DFT (r2SCAN) gives Cu solute at the (11-24)[1-100] symmetrical tilt grain boundary in hcp Ru (1 solute atom per 0.65 nm²) (remark: not checked against measurements; the host has moments that may be an artifact) a ΔE_seg,FS from substitutional bulk Ru, minimum-energy site on either fracture surface, negative if bound of -1.51 eV.